{"formula": "solution-phase reaction Si(CH₃)₃(OSiH₃) + NH₃ → Si(CH₃)₃(NH₂) + SiH₃(OH) (solvent: water)", "case": "undissociated molecules at 1 mol/L in pure water, no explicit solvent", "xc": "ωB97M-V/SMD//B3LYP-D4", "remark": "checked against only a few measurements", "Gibbs free energy change for the reaction at 25 °C [kJ/mol]": 59.7, "ΔE_rxn (electronic) [kJ/mol]": 64.4}
{"formula": "SiH3(OH) adsorbed on α-cristobalite SiO2(101) with 4.9 single silanols per nm²", "case": "coverage 0.61 per nm², intact", "xc": "RPBE-D3//r²SCAN+rVV10", "remark": "the same calculation in r2SCAN+rVV10 missed its lab check", "adsorption energy, negative when adsorption is favourable [eV]": -0.61}
{"formula": "structurally distorted (100)-oriented cubic TaN with a bare surface", "case": "surface Ta atom (bonded to 5 N, and to F of the adsorbate; 0.5 Å below the adsorbate-free surface's top heavy atom; one of 3 alike) beside reacted ClF3 (split into Cl (on Ta) and 3 × F (on Ta)), coverage 0.65 per nm²", "xc": "r²SCAN ΔSCF on r²SCAN+rVV10 geometries", "remark": "its lab check passed, but had no case like this; the thin slab distorts; the surface is metastable, as it has a lower form; the slab is probably too thin, so it may be 0.4 eV off; its calibration, in a metal, may not carry over; other products may be lower", "Ta 4f7/2 core-level binding energy (CLBE, Fermi-level reference, aligned to one measured peak) [eV]": 24.38}
{"formula": "clean Cu(111)", "case": "O atom (bonded to C, and to Cu of the surface) of intact adsorbed HCOOH, coverage 1.14 per nm²", "xc": "r²SCAN on r²SCAN+rVV10 geometries", "initial-state Bader charge of O (no core hole) [e]": -1.21, "Bader charge on core-ionised O, counting the hole's positive charge [e]": -0.75, "screening electrons gained by the adsorbate with the core hole (Bader count, which overstates charge transfer)": 0.64}
{"formula": "gaseous W(CO)(NO)", "case": "name: carbonyl(nitrosyl)tungsten", "xc": "CCSD(T)//ωB97X-D3(BJ)", "remark": "not checked against measurements; spin-contaminated", "IE_v [eV]": 7.60, "vertical electron affinity [eV]": 1.99, "electron affinity E(optimized neutral) − E(optimized anion) [eV]": 2.07, "vertical detachment energy of the anion [eV]": 2.07}
{"formula": "TaMoN", "sg": "No. 129", "case": "r2SCAN structure", "xc": "HSE06 + Boltzmann transport with a constant mean free path", "remark": "the same calculation in r2SCAN missed its lab check; the lattice has imaginary phonons at 295 K in one or more functionals; so anisotropic that a polycrystal's value can lie far from the mean", "ordinary Hall effect (OHE) coefficient in a weak a-axis magnetic field at 295 K (negative for electrons) [×10⁻¹⁰ m³/C]": -3.35, "ordinary Hall coefficient R_0 in the low-field limit (T = 295 K, H ∥ c, negative for electrons) [×10⁻¹⁰ m³/C]": -1.51, "direction-averaged ordinary low-field Hall coefficient R_H at 295 K (negative for electrons) [×10⁻¹⁰ m³/C]": -2.74}
{"formula": "amorphous In-Ga-Zn oxide (In:Ga:Zn = 5:1:3)", "case": "In atom (bonded to 6 O; 3.30 Å from the defect) at an O vacancy holding one H (charge +1; as H on metal; the missing O was bonded to 3 In and 1 Zn; nearest metals Zn at 1.6 Å, In at 2.1 Å, In at 2.6 Å, Zn at 3.0 Å and In at 3.0 Å)", "xc": "HSE06 on r²SCAN geometries", "remark": "such values missed their lab check, which had only other elements; a learned potential made the glass", "¹¹⁵In quadrupole coupling C_Q (eQV_zz/h) [MHz]": -104}
{"formula": "bare Mo(110)", "case": "reaction [C2H5O]* + Mo(CO)6 → [C2H5O]Mo(CO)5* + CO at a full inhibitor layer of ethanol (bound by EtOH → C2H5O* + ½ H2; 5.9 per nm²), less one molecule per cell,, 1.54 nm² cell, gas at 10 Pa", "xc": "transition-state theory on optB88-vdW//r²SCAN+rVV10", "remark": "not checked against measurements; a structure isn't fully relaxed; an upper limit; from a constrained structure, not a true saddle; other bonds change too; the final products' energy is unknown; the reference layer relaxed to a lower form; the true top may be higher; with estimated vibrations", "log10 of the net turnover frequency in s⁻¹ at 150 °C, neglecting competing reactions": -32.7, "log10 of the net turnover frequency in s⁻¹ at 250 °C, neglecting competing reactions": -24.0, "log10 of the net turnover frequency in s⁻¹ at 350 °C, neglecting competing reactions": -18.0}
{"formula": "MoF₅ on the Si-terminated tetragonal MoSi₂(112) surface at an initial H coverage of 7.3 atoms/nm²", "case": "1.24 nm² cell", "xc": "r²SCAN+rVV10//rev-vdW-DF2", "remark": "the same calculation in rev-vdW-DF2 missed its lab check on clean surfaces; the surface itself rearranges; the layer rearranges into a higher form than its reference, and a lower one may exist", "surface binding energy of the adsorbate, E_b (negative if bound) [eV]": -2.99, "adsorption energy relative to that on the clean surface (positive = destabilized) [eV]": 0.43}
{"formula": "amorphous 1:3:6 indium-gallium-zinc oxide", "case": "Zn atom (bonded to 3 O and 1 H; to 4 O without the defect; 1.70 Å from the defect) at interstitial H (charge -1; as H on metal; nearest metals Zn at 1.7 Å, Zn at 1.7 Å, Ga at 2.6 Å, Zn at 2.7 Å and Ga at 3.0 Å)", "xc": "HSE06 on r²SCAN geometries", "remark": "such values missed their lab check; a learned potential made the glass; usually not the lowest form at this charge; the sign means little, as η is near 1", "⁶⁷Zn quadrupole coupling C_Q (eQV_zz/h) [MHz]": -19.2}
{"formula": "β-Si3N4", "sg": "P63/m", "case": "Si on N's site next to a vacancy of N, charge 0, on the N site with 3 Si at 1.73 Å and the N site with 3 Si at 1.73 to 1.74 Å, atom: Si with 4 Si at 2.14 to 2.33 Å, part of the defect", "xc": "DFT (r2SCAN)", "remark": "leaves out electrons in basins with no nucleus", "ground-state partial charge on silicon from Bader analysis [e]": 1.11, "change in Si Bader charge relative to the perfect crystal [e]": -1.97}
{"formula": "P-doped SiGe (F-43m, 7.3×10²⁰ cm⁻³, 3.12% of Si sites substituted)", "case": "ordered alloy, periodic array of neutral dopants, at the undoped r2SCAN lattice, no spin-orbit coupling", "xc": "TASK on r²SCAN geometries", "remark": "not checked against measurements", "ratio of doped to pristine band group velocity at the Fermi level, with supercell folding corrected for": 0.93, "retained spectral weight (unfolded band, Fermi surface) [%]": 78, "site-projected band weight on P (Fermi surface) [%]": 7.9, "contribution of the replaced host atom to the band at the Fermi surface before doping [%]": 1.5}
{"formula": "Lu₂Pt", "sg": "No. 62", "case": "r2SCAN structure, axes b < a < c", "xc": "HSE06 + Boltzmann transport with a constant mean free path", "remark": "not checked against measurements", "Δρ_⊥/ρ_0 (orbital, averaged over three axes, Bλ = 100 T·nm) [%]": 2.9, "Δρ_⊥/ρ_0 (orbital, averaged over three axes, Bλ = 1000 T·nm) [%]": 64, "longitudinal orbital MR (three-axis average, field × mean free path = 100 T nm) [%]": 1.5, "longitudinal orbital MR (three-axis average, field × mean free path = 1000 T nm) [%]": 24}
{"formula": "amorphous In-Ga-Zn oxide (In:Ga:Zn = 3:1:1)", "case": "O atom (bonded to 1 In and 2 Ga; 3.74 Å from the defect) at interstitial H (charge -1; as H on metal; nearest metals In at 1.8 Å, Ga at 1.9 Å, In at 2.8 Å, In at 3.0 Å and In at 3.2 Å)", "xc": "HSE06 on r²SCAN geometries", "remark": "such values missed their lab check; a learned potential made the glass; usually not the lowest form at this charge", "C_Q(¹⁷O) [MHz]": 5.30}
{"formula": "TiCl4 adsorbed on bare W(110)", "case": "coverage 0.88 per nm², reacted: split into TiCl2 (on W) and 2 × Cl (on W), 2 Ti-Cl bonds opened", "xc": "vdW-DF2", "remark": "the same calculation in r2SCAN+rVV10 missed its lab check; other products may be lower", "reaction energy for chemisorption from the gas, with reaction at the surface (negative = exothermic) [eV]": -2.36}
{"formula": "TiP₂ (titanium diphosphide)", "sg": "No. 62", "case": "r2SCAN structure, axes b < a < c", "xc": "DFT (r2SCAN)", "ballistic-limit conductance per cross-sectional area, current crossing the (111) plane [×10¹⁵ S/m²]": 0.211}